Mo₅N₆Nb (space group C2/m, no. 12) / PET-OMat-S (machine-learned potential) / lowest q = 0 optical phonon frequency ν_opt (minus sign if imaginary): 150.3 1/cm
Ag₂F₇MnNi (space group Imma, no. 74) / PBE+U / E_f: -2.1 eV/atom
Co₃Ni₂Pd₅ (space group P3m1, no. 156) / EAM (force field) / lowest q = 0 optical phonon frequency ν_opt (minus sign if imaginary): 30.91 1/cm
CrGeTe2 (space group Pnnm), +1.6% biaxial strain in the (001) plane / PET-OMat-S (machine-learned potential) / average volume per atom: 26 Å3/atom
CoCuNi (space group C2, no. 5), -4.5% biaxial strain parallel to (010) / r²SCAN+rVV10 / calculated E_g: 0.0 eV
Rb2NiAs2O7 (space group P21212) / PBE+U / E_f: -1.8 eV/atom
AgCu₂In (space group F4̄3m, no. 216), under an applied pressure of 4 GPa / DFT (r2SCAN) / DOS near E_F (about ±0.2 eV): 0.252 states/eV per atom / average v_F: 13.52 10⁵ m/s
Al₂HfO₆Pb (space group P4/mmm, no. 123), under an applied pressure of 2 GPa / DFT-PBEsol (remark: doubtful) / hole eff. mass (directional harmonic avg.): 0.461 m₀